First-principles data

Calculations on a rearranged form of amorphous Ta2O5 with OH, after adsorbing 6.3 HF per nm² (1.27 nm² cell) with r2SCAN+rVV10 (remark: a rebuilt layer, which a real surface needn't reach; from a provisional projection; one patch of a glass that a learned potential made) yield a pre-modification mean ICOHP of the back bonds to Ta that survive, at surface O that becomes bonded to 1 added H of -6.81 eV and a final-state average ICOHP of the unbroken back bonds to Ta of surface O atoms having 1 added H neighbours of -4.21 eV.